PBEsol (partly with r2SCAN force constants) + T-matrix and Boltzmann transport predicts that a substitutional Sb impurity at the Ga site (SbGa) in gallium nitride (GaN) (charge state +2, free-carrier scattering neglected, defect concentration 1 × 10²⁰ cm⁻³, directionally averaged) (remark: the same calculation in r2SCAN missed its lab check on dopants that give free carriers; the defect's scattering is probably a little low) has a lattice thermal conductivity at 300 K (free paths limited by boundaries to 20 nm) of 16.7 W/(m K), a lattice thermal conductivity at 300 K (free paths limited by boundaries to 100 nm) of 39.4 W/(m K) and a lattice thermal conductivity at 300 K (free paths limited by boundaries to 1000 nm) of 80.8 W/(m K). HISS + one-dimensional multiphonon theory with HSE06 coupling predicts that interstitial N in beta-Ga2O3 [C2/m] (net spin 1 μB at charge +2 and 2 μB at charge +1, in a metastable form at charge +2) (remark: the host also self-traps holes; other routes probably dominate; the repulsion is overstated; such values missed their lab check badly, and real capture can be far faster) has a direct multiphonon capture cross-section at 300 K (hole capture at charge +1) of 1.5e-20 cm². TASK gives O vacancy with 2 added H atoms near the amorphous Al2O3/amorphous InGaZnO4 interface (within non-crystalline InGaZnO4, 0.7 Å from interface no. 2) (remark: one site in one model; the glass itself may hold the carrier; the passivant doesn't stay bonded at the defect; an unsure charge correction; its depth differs with its charge; the same calculation in HSE06 missed its lab check) a transition level above valence band of amorphous InGaZnO4 (+4/+2) of 1.83 eV. RPBE//rev-vdW-DF2 predicts that rutile-type vanadium(II) fluoride (remark: not checked against measurements; has imaginary modes; open d shells are described poorly without a U) has a harmonic free energy of formation at 200 °C (from solid V and F2 gas at 1 bar) of -2.122 eV/atom, a harmonic free energy of formation at 300 °C (from solid V and F2 gas at 1 bar) of -2.068 eV/atom and a harmonic free energy of formation at 400 °C (from solid V and F2 gas at 1 bar) of -2.015 eV/atom. r2SCAN meta-GGA predicts that an In atom (bonded to 5 O; 3.98 Å from the defect) at an O vacancy holding one H (charge -1; as H on metal; the missing O was bonded to 1 In and 3 Zn; nearest metals In at 1.9 Å, Zn at 1.9 Å, Zn at 2.3 Å, Zn at 2.4 Å and Zn at 3.6 Å) in a-InZnO (In:Zn = 1:2) (remark: not checked against measurements; a learned potential made the glass; it may ionize in a larger cell; metals trap two of the electrons, and in HSE06 such forms are almost never as stable as charge +1; without the cell's charged background, about 0.2 eV higher per unit of positive charge; with the core hole its sign may differ) has an initial-state In 1s binding-energy shift (relative to its element's mean in the defect-free film) of 0.37 eV and an initial-state In 1s binding-energy shift (relative to the same atom without the defect) of 0.18 eV. DFT (PBEsol) gives H atom adsorption on the (110) surface of molybdenum (Mo) [Im-3m] (unreconstructed vicinal (5 4 -1) surface, steps along [1-11], terrace width 11.5 Å, one H per 8.1 Å of step length, H at a step site, bound to 2 step-edge and 1 terrace Mo atoms) (remark: converged only to about 0.04 eV) a change in the work function from the clean surface's of 0.01 eV. r2SCAN+rVV10 gives polar orthorhombic (Pca21) ZrO2 with Er on 6.25% of the cation sites and compensating vacancies on 1.56% of the O sites ((001) film at -2% biaxial strain, one quasi-random Zr30Er2O63 cell) (remark: not checked against measurements) a lattice constant a of 5.173 Å, a lattice constant b of 4.974 Å and a lattice constant c of 5.180 Å. scalar-relativistic PBE0 predicts that a pair of neutral Pd and Au atoms in vacuum (lowest-energy state found, separate α and β spatial orbitals) (remark: unlike r2SCAN's) has a net number of unpaired spins (0.45 Å apart) of 3.